Simulation summary

PbCl2 (lead chloride), atomically thin sheet / GGA-PBEsol / E_vac − E_CBM: 4.29 eV
ZrTe2I2, sheet / r²SCAN / E_vac − E_CBM: 4.30 eV
SnAsSe3, atomically thin sheet, +4.8% uniaxial strain in its plane, at right angles to a shortest lattice vector / GGA-PBEsol / E_vac − E_CBM: 4.58 eV
Hf2ZrTi2S10 (hafnium zirconium titanium sulfide), atomically thin sheet / GGA-PBEsol / E_vac − E_CBM: 5.55 eV
PbBi2Se4 (lead bismuth selenide), atomically thin sheet, +1% uniaxial strain in its plane, at right angles to a shortest lattice vector / r²SCAN / E_vac − E_CBM: 5.04 eV
HgSbSe2S, atomically thin sheet / GGA-PBEsol / E_vac − E_CBM: 5.03 eV
Hf6S10TeSe, atomically thin sheet / GGA-PBE / E_vac − E_CBM: 5.00 eV
GeSSe, atomically thin sheet / GGA-PBE (remark: doubtful) / E_vac − E_CBM: 5.66 eV
Ga3SbTe6, atomically thin sheet / HSE (remark: doubtful) / E_vac − E_CBM: 4.48 eV
TiPtS2Se2, atomically thin sheet / r²SCAN (remark: doubtful) / E_vac − E_CBM: 4.82 eV
Al2SeS, atomically thin sheet / PW91 (remark: doubtful) / E_vac − E_CBM: 4.04 eV
W2MoS4Se2, atomically thin sheet / PW91 (remark: doubtful) / E_vac − E_CBM: 4.37 eV
TiNI, sheet / MS2 / E_vac − E_CBM: 5.31 eV
SnAs2Se2Te2, atomically thin sheet / DFT-LDA (remark: doubtful) / E_vac − E_CBM: 4.70 eV
In3Ga3Se4Te2, atomically thin sheet / DFT-LDA (remark: doubtful) / E_vac − E_CBM: 4.17 eV
SnGeO2, atomically thin sheet / GGA-PBE (remark: doubtful) / E_vac − E_CBM: 3.52 eV
InSe (indium selenide), atomically thin sheet, +3% biaxial strain in its plane / PBE+D3(BJ) / E_vac − E_CBM: 4.68 eV
SnS2 (tin sulfide), atomically thin sheet / PBE+D3(BJ) / E_vac − E_CBM: 5.17 eV
Mg2GeBr6, atomically thin sheet / GGA-PBEsol / E_vac − E_CBM: 3.33 eV
PbO (lead oxide), atomically thin sheet, +2% uniaxial strain along a shortest lattice vector / GGA-PBEsol / E_vac − E_CBM: 2.04 eV
RuNiCl6 (ruthenium nickel chloride), atomically thin sheet, -1% biaxial strain in its plane / GGA-PBEsol / E_vac − E_CBM: 5.82 eV
Ga2TeSe, sheet, +4.5% uniaxial strain along a shortest lattice vector / r²SCAN (remark: doubtful) / E_vac − E_CBM: 4.33 eV
ZrSnS4 (zirconium tin sulfide), atomically thin sheet / HSE06@PBE / E_vac − E_CBM: 6.08 eV
Ge2S3Se, atomically thin sheet / r²SCAN (remark: doubtful) / E_vac − E_CBM: 5.64 eV
W3MoS8 (tungsten molybdenum sulfide), atomically thin sheet, +1% uniaxial strain in its plane, at right angles to a shortest lattice vector / GGA-PBE / E_vac − E_CBM: 3.81 eV
GaSe (gallium selenide), atomically thin sheet / PW91 / E_vac − E_CBM: 4.07 eV
InGaSe2 (indium gallium selenide), atomically thin sheet, on the lattice of InGaS2 / GGA-PBEsol (remark: doubtful) / E_vac − E_CBM: 3.59 eV
ZrS2 (zirconium sulfide), atomically thin sheet, +1.5% uniaxial strain along a shortest lattice vector, other dimensions held / WC / E_vac − E_CBM: 5.28 eV
WTe2, sheet, +2% biaxial strain in its plane / WC / E_vac − E_CBM: 3.95 eV
BiInSe3 (bismuth indium selenide), atomically thin sheet / HSE06+D4 (remark: doubtful) / E_vac − E_CBM: 4.36 eV
In2TeSe, sheet, +2.25% biaxial strain in its plane / r²SCAN (remark: doubtful) / E_vac − E_CBM: 4.31 eV
Zr4S4Te3Se, atomically thin sheet, on the lattice of Sn4S4Te3Se / GGA-PBEsol (remark: doubtful) / E_vac − E_CBM: 4.82 eV